Computed values

| Compound | Space group | Theory | Remark | B/G | Longitudinal speed of sound [km s⁻¹] | Shear-wave speed cs [km s⁻¹] | Debye velocity [km s⁻¹] | θD [K] | Minimum lattice thermal conductivity [W/m-K] | observed |
|---|---|---|---|---|---|---|---|---|---|---|
| tetragonal Sr2CaBN3 | P4/mmm | DFT (r2SCAN) | - | 2.78 | 5.40 | 2.66 | 2.99 | 349 | 0.92 | - |
| tetragonal intermetallic LaRhIrGa2 | P4/nmm | DFT (r2SCAN) | metallic, and in good metals electrons carry most of the heat | 3.99 | 4.25 | 1.84 | 2.08 | 232 | 0.62 | - |
| rhombohedral intermetallic Sr3Pd7Ga2 | R-3m | DFT (r2SCAN) | metallic, and in good metals electrons carry most of the heat | 2.43 | 4.19 | 2.16 | 2.42 | 268 | 0.65 | - |
| cubic intermetallic LaYRh4 | F-43m | DFT (r2SCAN) | metallic, and in good metals electrons carry most of the heat | 2.93 | 4.80 | 2.33 | 2.61 | 296 | 0.76 | - |
| Sr2Ta2O5N | P4/mmm | DFT (r2SCAN) | metallic, and in good metals electrons carry most of the heat | 1.83 | 6.67 | 3.75 | 4.17 | 527 | 1.4 | - |
| Rh2Ga9 | P21/c | DFT (r2SCAN) | metallic, and in good metals electrons carry most of the heat | 1.78 | 4.74 | 2.69 | 2.99 | 351 | 0.88 | Rh2Ga9 (Rh2Ga9 type, Pc): Debye temperature 324 K |
| BaThBr6 | Pmma | r2SCAN+rVV10 | - | 2.57 | 2.83 | 1.43 | 1.61 | 152 | 0.32 | - |
| HoCr2Si2 | I4/mmm | DFT (r2SCAN) | metallic, and in good metals electrons carry most of the heat | 1.47 | 5.53 | 3.30 | 3.66 | 426 | 1.0 | - |